Simulation summary

At the r²SCAN+rVV10 level, C12H12O6P2Pb in C2/c, no. 15 shows a Pb-site Vzz of -7.09 ×10²¹ V/m², a ηQ(Pb) of 0.51, a P-site Vzz of 3.53 ×10²¹ V/m² and a ηQ(P) of 0.42.
At the r²SCAN+rVV10 level, C18H28Br2 in P-1, no. 2 shows an elastic modulus c24 of 1.4 GPa, an elastic modulus c25 of 0.0 GPa, an elastic modulus c26 of -0.8 GPa, an elastic modulus c34 of -2.7 GPa, an elastic modulus c35 of 3.0 GPa and an elastic modulus c36 of 5.7 GPa.
At the DFT-r2SCAN level, TaNbFe2Sb2 in Pm, no. 6 shows a CBM effective mass of 0.38 m₀.
According to r²SCAN+rVV10, Cs3P7 in P41, no. 76 has an elastic modulus c16 of 0.8 GPa.
At the DFT-r2SCAN level, Ta2MoMn in Pmma, no. 51 shows a worst-axis ρ0λ of 12.8 ×10⁻¹⁶ Ω m².
According to DFT-r2SCAN, La2ScSbO7 in Imma, no. 74 has a magnitude of e²qQ/h at the Sb site of 159 MHz and a Sb NQR frequency ν_NQR (highest line) of 47.2 MHz.
According to r²SCAN+rVV10 shifted to the HSE06 gap, Tl3YbS3 in P21/m, no. 11 has a theoretical E_onset − Eg of 0.08 eV, an absorption threshold for vertical transitions at α = 10 μm⁻¹ of 1.57 eV, a direct-transition absorption coefficient α(589 nm) of 29 per μm and a photovoltaic efficiency limit of a 0.5 μm film from direct optical transitions of 29.0 %.
According to r²SCAN+rVV10, Sr2Ca3LaTe6 in C2/m has an elastic modulus c46 of -6.3 GPa.
At the DFT-r2SCAN level, Cu4Au5Al in P4/mmm shows a formation energy of -0.12 eV per atom.
At the DFT-r2SCAN level, Ba2MgPt4In3 in P-4m2, no. 115 shows a volumetric mass density of 9.74 g/cm3.
At the DFT-r2SCAN level, SrPtP2 in Cmcm, no. 63 shows a volume-normalised absorption cross-section of a small spherical particle in water over 400–700 nm of 11 μm²/μm³ and a volume-normalised absorption cross-section of a small spherical particle in water over 700–1350 nm of 3.5 μm²/μm³.
According to DFT-r2SCAN, Y2Co2Te in P63/mmc, no. 194 has a real part of the dielectric function at 633 nm of 9.0 and an imaginary permittivity ε″ at 633 nm of 15.
According to DFT-r2SCAN, CaCrOTe2 in C2/m, no. 12 (remark: elastically unstable) has a volumetric mass density of 5.56 g/cm3.
At the DFT-r2SCAN level, Ni2RhTe4 in P-1, no. 2 shows a volume-normalised absorption cross-section of a small spherical particle in water over 400–700 nm of 17 μm²/μm³ and a volume-normalised absorption cross-section of a small spherical particle in water over 700–1350 nm of 5.7 μm²/μm³.
According to DFT-r2SCAN, Pd13Tl9 in P-3m1, no. 164 has a free-carrier plasma energy without interband screening of 3.29 eV, a lowest plasmon energy of 10.62 eV, a plasmonic figure of merit −ε′/ε″ at 633 nm of 0.48, an opaque-surface solar absorptance α_sol of 35 %, a visible light transmittance of a 10 nm film of 30 % and a width of the energy range where the principal components of Re ε differ in sign of 0.00 eV.
According to r²SCAN+SOC, C3H9SBr in P21/m, no. 11 has a spin splitting ΔEVB of 0.00 meV, a spin-splitting coefficient αVB of 0.00 eV Å, a conduction-band spin splitting of 0.00 meV and a spin-splitting parameter α of the conduction band of 0.00 eV Å.
According to r²SCAN+rVV10, VS2 in R-3m, no. 166 has a V-site Vzz of -5.30 ×10²¹ V/m², a ηQ(V) of 0.00, a magnitude of e²qQ/h at the V site of 6.67 MHz and a V NQR frequency ν_NQR (highest line) of 1.43 MHz.
According to GW (G₀W₀@r²SCAN), ZnTeO4 in P2/c, no. 13 has a theoretical VBM–CBM gap of 3.17 eV.
According to DFT-r2SCAN, LaYIn2 in P4/mmm has a plasma energy of 3.49 eV, a vF,rms of 5.25 ×10⁵ m/s, a ρ·λ of 24.1 ×10⁻¹⁶ Ω m², a smallest intraband plasma frequency of 3.41 eV, a plasma frequency along the direction where it is highest of 3.54 eV and an electrical resistivity times electron mean free path (ρ·λ) for transport along the best axis of 23.3 ×10⁻¹⁶ Ω m².
According to DFT-r2SCAN, ScZrAu2 in P4/mmm has an imaginary part of the dielectric constant due to interband transitions at 0.5 eV of 94, an imaginary part of the dielectric constant due to interband transitions at 0.75 eV of 55, an imaginary part of the dielectric constant due to interband transitions at 1 eV of 22, an imaginary part of the dielectric constant due to interband transitions at 1.25 eV of 14, an imaginary part of the dielectric constant due to interband transitions at 1.5 eV of 11 and an imaginary part of the dielectric constant due to interband transitions at 2 eV of 7.5.
At the DFT-r2SCAN level, PtB in P-1, no. 2 shows a G of 74.8 GPa, a modulus of elasticity in tension of 202 GPa, a Poisson ratio (ν) of 0.35, a volumetric mass density of 14.5 g/cm3, a B of 204 GPa and a universal anisotropy index A^U of 4.0. As measured, PtB (P63/mmc) has a density of 17.253 g/cm³ (X-ray).
At the DFT-r2SCAN level, PtCuZn6 in R-3m, no. 166 shows a free-carrier plasma energy without interband screening of 8.46 eV, a minimum Drude plasma frequency over polarization directions of 8.12 eV, a lowest plasmon energy of 13.25 eV, a plasmonic figure of merit −ε′/ε″ at 633 nm of 0.43, an opaque-surface solar absorptance α_sol of 26 % and a visible light transmittance of a 10 nm film of 22 %.
At the DFT-r2SCAN level, NbRu5Si4 in P4/mmm, no. 123 shows a formation energy of -0.61 eV per atom.
According to DFT-r2SCAN, TiNbCuAu in P4mm, no. 99 has a spectral reflectance R(λ) at 450 nm of 54 %, a spectral reflectance R(λ) at 550 nm of 63 %, a spectral reflectance R(λ) at 633 nm of 59 % and a spectral reflectance R(λ) at 650 nm of 60 %.
According to DFT-r2SCAN, NbV4Ga in Cmmm, no. 65 has a Nb-site Vzz of -10.8 ×10²¹ V/m², a ηQ(Nb) of 0.57, a magnitude of e²qQ/h at the Nb site of 83.9 MHz, a Nb NQR frequency ν_NQR (highest line) of 13.6 MHz, a Ga-site Vzz of 1.21 ×10²¹ V/m² and a ηQ(Ga) of 0.55.
At the DFT-r2SCAN level, La2RuPd3As4 in P-4m2, no. 115 shows a V/N of 19.4 Å³ per atom.
According to DFT-r2SCAN, LaNi3Si2 in P63/mmc, no. 194 has an imaginary part of the dielectric constant due to interband transitions at 3 eV of 9.2 and an imaginary part of the dielectric constant due to interband transitions at 5 eV of 9.1.
At the DFT-r2SCAN level, Ca2Au7 in Cmcm shows a mean Bader basin volume V_Bader of Ca of 13.4 Å³ and a mean Bader basin volume V_Bader of Au of 22.0 Å³.
According to DFT-r2SCAN, CuGaSeS in Cc, no. 9 has a bulk modulus K of 77 GPa.
According to r²SCAN+rVV10, KAuI3 in P21/c, no. 14 has an elastic modulus c46 of 0.7 GPa.
According to DFT-r2SCAN, Y3Pd4In2 in C2/m, no. 12 has a density of states at the Fermi energy of 0.59 per eV per atom.
At the DFT-r2SCAN level, CoNi3Ge4 in Pm, no. 6 shows a formation energy of -0.22 eV per atom.